First-principles data

We ran PBEsol ΔSCF on r2SCAN+rVV10 geometries on a surface Si atom (bonded to 4 Ti and 3 Si, and to N of the adsorbate; 0.1 Å below the adsorbate-free surface's top heavy atom) beside intact adsorbed NH on bare C54-TiSi2(001) (coverage 0.64 per nm²) (remark: its lab check passed, but had no case like this; the thin slab distorts; the surface is metastable, as it has a lower form) and found that its core-level Si 2p3/2 binding energy (from the Fermi level, calibrated to one measured line) is 99.96 eV and its core-level Si 2p3/2 binding-energy shift (relative to the substrate's own line) is 0.80 eV.

We ran r2SCAN ΔSCF on r2SCAN+rVV10 geometries on a Si atom (in Cl3Si; bonded to 3 Cl, and to O of the surface) of the adsorbed product of the step Si2Cl6 → SiCl3* + SiCl3* (SiCl3 = trichlorosilyl) on Ru(0001) with one hcp-bound O atom per four top-layer Ru atoms (2×2 periodicity) (coverage 0.99 per nm²) (remark: its lab check passed, but had no case like this; the product may have lower forms) and found that its core-level Si 2p3/2 binding energy (from the Fermi level, calibrated to one measured line) is 102.44 eV.